[PET-OMAD-S (machine-learned potential)] WRh2Al [P4/mmm]: Voigt–Reuss–Hill shear modulus = 129.0 GPa, modulus of elasticity (Hill average) = 327.9 GPa, second-order elastic constant C11 = 433.9 GPa, second-order elastic constant C12 = 118.3 GPa, second-order elastic constant C13 = 175.4 GPa, second-order elastic constant C33 = 338.6 GPa
[PET-OMAD-S (machine-learned potential)] BSi2Bi [I-42d]: Voigt–Reuss–Hill shear modulus = 47.30 GPa, modulus of elasticity (Hill average) = 120.2 GPa, second-order elastic constant C11 = 138.6 GPa, second-order elastic constant C12 = 58.62 GPa, second-order elastic constant C13 = 66.95 GPa, second-order elastic constant C33 = 122.0 GPa
[MACE-MPA-0 (machine-learned potential)] ordered LiMg0.5Cd0.5Sb [P-4m2]: Voigt–Reuss–Hill shear modulus = 14.10 GPa, modulus of elasticity (Hill average) = 37.67 GPa, second-order elastic constant C11 = 58.35 GPa, second-order elastic constant C12 = 25.21 GPa, second-order elastic constant C13 = 30.75 GPa, second-order elastic constant C33 = 52.67 GPa
[PET-MAD-S 1.6 (machine-learned potential)] ordered Mg0.8Zn0.2S0.4Te0.6 [R3m]: Voigt–Reuss–Hill shear modulus = 18.96 GPa, modulus of elasticity (Hill average) = 49.85 GPa, second-order elastic constant C11 = 74.53 GPa, second-order elastic constant C12 = 31.05 GPa, second-order elastic constant C13 = 27.24 GPa, second-order elastic constant C33 = 83.51 GPa
[PET-OMat-S (machine-learned potential)] ordered BeGeP1.5Sb0.5 [C2]: Voigt–Reuss–Hill shear modulus = 52.53 GPa, modulus of elasticity (Hill average) = 126.2 GPa, Poisson's ratio (Voigt–Reuss–Hill average) = 0.202, longitudinal wave speed cL in a polycrystal = 5.923 km s⁻¹, polycrystalline transverse sound velocity = 3.620 km s⁻¹, Debye temperature from elastic wave velocities = 441.6 K
[SevenNet-l3i5 (machine-learned potential)] CsO4Br [F-43m]: Voigt–Reuss–Hill shear modulus = 2.88 GPa, modulus of elasticity (Hill average) = 7.77 GPa, second-order elastic constant C11 = 14.60 GPa, second-order elastic constant C12 = 5.70 GPa, second-order elastic constant C44 = 2.13 GPa, Poisson's ratio (Voigt–Reuss–Hill average) = 0.351
[PBEsol] ordered Hg0.5Zn0.5Se [Pmc21]: Voigt–Reuss–Hill shear modulus = 19.50 GPa, modulus of elasticity (Hill average) = 52.49 GPa, Poisson's ratio (Voigt–Reuss–Hill average) = 0.346, longitudinal wave speed cL in a polycrystal = 3.455 km s⁻¹, polycrystalline transverse sound velocity = 1.677 km s⁻¹, Debye temperature from elastic wave velocities = 190.9 K
[PET-OMat-S+D3(BJ) (machine-learned potential)] Na2ThBrCl5 [Cm]: Voigt–Reuss–Hill shear modulus = 6.35 GPa, modulus of elasticity (Hill average) = 16.27 GPa, maximum zone-centre vibrational frequency of the computational cell = 280.0 cm^-1, ΔE_mix vs. P-31m Na2ThBr6 and P-31m Na2ThCl6 = 1.341 meV per atom, Poisson's ratio (Voigt–Reuss–Hill average) = 0.280